First-principles data

Within PBE0@PBE, a sheet of GeSn2S3Se3 (Cm) (1 layer) is found to have a theoretical minimum direct band gap of 1.999 eV.

A (110) slab of tetragonal NiPtRu2 (P4mm, tetragonal) (5.7 Å thick) was studied in DFT-PBE, where its γ_surf equals 2.47 J/m2.

Within SCAN, a (10-10) slab of hexagonal ZnLiSb (P6_3mc, hexagonal) (7.7 Å thick) is found to have an E_vac − E_CBM of 3.83 eV.

A neutral missing tellurium atom (site 6 of 6) in trigonal MnMgTe2 (P3m1, trigonal) (supercell size: 36 atoms) was studied in DFT-PBEsol, where its net μ_spin per cell equals 45 Bohr magnetons and its highest spin moment of any atom equals 4.369 Bohr magnetons.